Compound  Space group  Method  Result
cubic HfCuAuIn  F4̄3m  r2SCAN  states at Fermi level with spin-orbit coupling 0.31 per eV per atom
Rb3TcCl7  Cm  r2SCAN+rVV10  hole mass (along b) 11 m_e; hole mass (at 6° from a) 23 m_e